r2SCAN gives InO<sub>2</sub>H (space group #31) a bulk modulus of 133 GPa.
r²SCAN+U gives a neutral Te vacancy in BaFeTeO6 (space group P312) (Te-rich) a defect formation energy of 7.77 eV.
r2SCAN gives Ga<sub>4</sub>Zr<sub>8</sub>CN<sub>3</sub> (space group #164) a density of 6.76 g/cm³, an energy above competing phases of 74 meV/atom, a cohesive energy of 6.08 eV/atom and a states at Fermi level of 0.32 per eV per atom.
r2SCAN gives ReGa31Sb8As24 (space group R3m) a net moment of 0.00 μB/atom.
HSE06 gives YLa<sub>3</sub>O<sub>6</sub> (space group #148) a calculated band gap of 5.38 eV.
r2SCAN predicts that the (310) surface of Hf3Ge (space group P42/n) has a work function of 3.57 eV.
r2SCAN gives Ru<sub>2</sub>CeCP (space group #63) a volume of 15.1 Å³/atom.
r2SCAN predicts that a (1 0 0) slab of Zn<sub>4</sub>CuRh<sub>3</sub> (space group #139) (remark: on (100), O next to Cu and Zn, H to Rh) has a barrier to splitting adsorbed H2O in r2SCAN of 0.70 eV, a barrier to splitting gaseous H2O in r2SCAN of 0.32 eV, an energy of H2O's fragments side by side in r2SCAN of -0.68 eV and a transition-state energy for splitting H2O in r2SCAN of 0.323 eV.